DFT (r2SCAN) gives Na₇CuMo₄O₁₆ in P2/m, monoclinic a density ρ of 3.95 g/cm³, an energy relative to the most stable decomposition products of 23 meV atom⁻¹ and a cohesive energy of 4.95 eV per atom.